ZnGeO3 (space group Pnma), Si substituting for Zn, 1 in 8 / PBEsol+D3(BJ) (remark: doubtful: the moment doesn't fit the electron count, so bands are partly filled on this k-mesh) / total spin magnetic moment of the cell 0.667 Bohr magnetons / largest on-site spin moment 0.479 Bohr magnetons
trigonal Mn8Nb3Si (space group P3m1, No. 156), neutral Nb vacancy (next to 12 Mn and 4 Nb), 36-atom simulation cell / r²SCAN+rVV10 (remark: doubtful) / D(E) averaged from about 0.4 eV below to about 0.4 eV above E_F 0.932 states/eV per atom / spin polarization near the Fermi level -10.34 % / total spin magnetic moment of the cell 19.78 Bohr magnetons / largest on-site spin moment 2.801 Bohr magnetons
monoclinic VTeSe4 (space group C2/m, No. 12) / HSE06+D3(BJ) / calculated E_gap 0.00 eV
monoclinic Sn2Au2Ag2SrBaSe8 (space group P2, No. 3) / r²SCAN / hole conductivity effective mass (directional harmonic mean) 0.391 m0 / BaAgAuSnSe4–SrAgAuSnSe4 mixing energy (C2 endmembers as reference) 0.460 meV per atom
monoclinic ordered Sn0.25Si0.75 (space group Cm, No. 8) / PET-OMat-S (machine-learned potential) / cell volume per atom 26.0 Å³ per atom
orthorhombic ordered Na0.25Li0.75S (space group C222, No. 21) / MACE-MPA-0 (machine-learned potential) (remark: doubtful: the cell and its end members may not have kept one structure) / LiS–NaS mixing energy (I4/mmm endmembers as reference) 15.75 meV per atom
cubic Pt3Ir (space group Pm-3m, No. 221), Ni substituting for Ir, 1/8 substitution / PBEsol / D(E) averaged from about 0.4 eV below to about 0.4 eV above E_F 1.441 states/eV per atom
CdHgS2 (space group R3m), (11-20) surface, 4.1 Å film / SCAN / CBM depth below vacuum 4.13 eV
TiZr2Te6, neutral Ti-on-Zr antisite defect in a sheet, 27-atom simulation cell / r²SCAN (remark: doubtful) / D(E) averaged from about 0.4 eV below to about 0.4 eV above E_F 0.311 states/eV per atom
orthorhombic CdSrRaSb2 (space group Cmc2_1, No. 36), As substituting for Sb (8-fold site), 1/12 substitution / r²SCAN / calculated widest gap in the density of states around E_F 0.843 eV / calculated energy of the lowest unoccupied state relative to the highest occupied state 0.843 eV
tetragonal CuAg3 (space group P4/mmm, No. 123), neutral Ag vacancy (site 1 of 4), 32-atom simulation cell / r²SCAN / D(E) averaged from about 0.4 eV below to about 0.4 eV above E_F 0.291 states/eV per atom
cubic Ga4AsBi3 (space group P-43m, No. 215), neutral Bi-on-As antisite defect, 32-atom simulation cell / PBEsol / D(E) averaged from about 0.4 eV below to about 0.4 eV above E_F 0.095 states/eV per atom
tetragonal Sr2Pd4GeBi3 (space group P-4m2, No. 115) / r²SCAN / unit-cell edge length a 4.727 angstrom / length of lattice vector c 10.81 angstrom
monoclinic BiYCl6 (space group C2, No. 5), Se substituting for Cl (site 2 of 3), 1/24 substitution / r²SCAN+D3(BJ) / total spin magnetic moment of the cell 1 Bohr magnetons
Ba3Ge4 (space group Immm), (100) surface, 10.6 Å film / PBEsol+D3(BJ) / D(E) averaged from about 0.2 eV below to about 0.2 eV above E_F 0.409 states/eV per atom
NaFeAlH6 (space group P312), neutral O interstitial, 72-atom cell / r²SCAN / maximum host-atom displacement 0.714 angstrom
orthorhombic perovskite bismuth indate (space group Pna2_1, No. 33), (100) surface, 11.9 Å thick film / HSE06 / γ_surf 0.79 J/m^2
triclinic MoNb2Ti4 (space group P-1, No. 2), (001) surface, 6.0 Å thick film / HLE17 / vacuum work function 4.04 eV
W3MoN4 (space group Pmn21), neutral B interstitial, 32-atom cell / r²SCAN / maximum host-atom displacement 1.743 angstrom
Ba2Nb5O9 (space group P4/mmm), Lu substituting for Ba, 1 in 4 / r²SCAN / D(E) averaged from about 0.4 eV below to about 0.4 eV above E_F 0.236 states/eV per atom
SrCa5S6 (space group C2/m), (010) surface, 12.1 Å film / r²SCAN+D3(BJ)-ATM / IP 4.65 eV
layered perovskite VSr2O4, La substituting for Sr, 1/10 substitution / HSE06 / total spin magnetic moment of the cell 6 Bohr magnetons / largest on-site spin moment 1.427 Bohr magnetons
orthorhombic InAuHf (space group Cmcm, No. 63), (001) surface, 5.1 Å thick film / r²SCAN+SOC / vacuum work function 3.98 eV
monoclinic AlGa2InAs4 (space group Pm, No. 6), neutral Al vacancy, 32-atom simulation cell / r²SCAN / average displacement of first-nearest-neighbor atoms away from the defect site -0.192 angstrom / maximum host-atom displacement 0.502 angstrom